Simulation summary

Q: What does rigid-ion Morse (force field) give for ZrSi3O8 [P3] (+1.6% uniaxial deformation along [0001], cell otherwise fixed)?
A: The E_strain is 2.683 meV/atom and the σ_uniaxial (tensile > 0) is 2.851 GPa.